{"compound": "quartz (silicon(IV) oxide)", "space_group": "P3221", "system": "boron–phosphorus defect pair (B_Si–P_Si), charge -1, spin 1/2, about C1 symmetry, nucleus: O with 1 B at 1.49 Å and 1 P at 1.60 Å, 1.6 Å from the atom with the most spin", "method": "DD-PBE0 on HSE06 geometries", "remark": "this charge is never the stable one", "isotropic part of the ¹⁷O hyperfine tensor [MHz]": -100, "anisotropic part b of the ¹⁷O hyperfine interaction (A∥ = a_iso + 2b) [MHz]": -35.2, "¹⁷O nuclear quadrupole coupling e²Qq/h [MHz]": -6.92, "net unpaired spin inside the atomic Voronoi polyhedron [electrons]": 0.188}
{"compound": "monoclinic HfO2", "space_group": "P21/c", "system": "interstitial Ta, charge 0, spin 1/2, about C1 symmetry, nucleus: O with 4 Hf at 2.13 to 2.31 Å and 1 Ta at 2.19 Å, 2.19 Å from the atom with the most spin", "method": "DD-PBE0 on HSE06 geometries", "isotropic part of the ¹⁷O hyperfine tensor [MHz]": -17.9, "anisotropic part b of the ¹⁷O hyperfine interaction (A∥ = a_iso + 2b) [MHz]": -1.17, "¹⁷O nuclear quadrupole coupling e²Qq/h [MHz]": 1.94, "net unpaired spin inside the atomic Voronoi polyhedron [electrons]": 0.011}